Within r²SCAN, Bi2CdK2Rb2 (#166) is found to have a lattice parameter a of 6.308 Å, a cell parameter along the c axis of 30.10 Å, a density ρ of 3.744 g/cm³, an avg. NN distance rNN of 3.284 Å, a distance from cadmium to the closest atom in its first coordination shell of 2.743 Å and a maximum first-shell Cd–neighbour separation r_max of 2.743 Å.

Within r²SCAN, LaPtAlO6 (P312) is found to have a lattice parameter a of 5.075 Å, a cell parameter along the c axis of 5.214 Å, a density ρ of 6.525 g/cm³ and an avg. NN distance rNN of 1.962 Å.

Fe2InY2 (#65) (+1.6% biaxial strain in the (010) plane) was studied in r²SCAN, where its lattice parameter a equals 3.757 Å, its unit cell dimension b equals 13.32 Å, its cell parameter along the c axis equals 4.206 Å, its density ρ equals 6.380 g/cm³, its avg. NN distance rNN equals 2.568 Å and its distance from iron to the closest atom in its first coordination shell equals 2.112 Å.

Within r²SCAN, Ag6HgGa (P4/mmm) (remark: doubtful: the k-mesh, or the interpolation on it, may be too coarse) is found to have a lattice parameter a of 4.118 Å and a cell parameter along the c axis of 8.314 Å.